- V2W [I4/mmm], on the lattice of Ta2W: PBEsol+DMFT maximum long-time d-shell magnetic moment in the paramagnetic phase 0.458 μB, largest instantaneous d-shell moment m_inst 1.983 μB, quasiparticle mass enhancement 1.377
- In3Fe2Mn [P4/mmm, #123]: PBEsol+DMFT maximum long-time d-shell magnetic moment in the paramagnetic phase 3.183 μB, largest instantaneous d-shell moment m_inst 3.401 μB
- CuAsTe [Pmn21, #31]: PBEsol+DMFT maximum long-time d-shell magnetic moment in the paramagnetic phase 0.004 μB, largest instantaneous d-shell moment m_inst 0.434 μB, quasiparticle mass enhancement 1.003
- AlPd2Pt [P4/mmm, #123], at the lattice parameters of PtPd2In: PBEsol+DMFT maximum long-time d-shell magnetic moment in the paramagnetic phase 0.035 μB, largest instantaneous d-shell moment m_inst 0.731 μB, quasiparticle mass enhancement 1.039
- Ti3Si5 [P-62m], on the lattice of Sc3Si5: PBEsol+DMFT maximum long-time d-shell magnetic moment in the paramagnetic phase 0.200 μB, largest instantaneous d-shell moment m_inst 1.671 μB, quasiparticle mass enhancement 1.183
- Ni3Sb [Pm-3m, #221]: PBEsol+DMFT maximum long-time d-shell magnetic moment in the paramagnetic phase 0.089 μB, largest instantaneous d-shell moment m_inst 0.982 μB, quasiparticle mass enhancement 1.488
- ZnCo2Zr [I4/mmm, #139], at the lattice parameters of VCo2Zn: PBEsol+DMFT maximum long-time d-shell magnetic moment in the paramagnetic phase 0.042 μB, largest instantaneous d-shell moment m_inst 1.346 μB, quasiparticle mass enhancement 1.235
- RhTaP [P-62m, #189]: PBEsol+DMFT maximum long-time d-shell magnetic moment in the paramagnetic phase 0.035 μB, largest instantaneous d-shell moment m_inst 1.198 μB, quasiparticle mass enhancement 1.023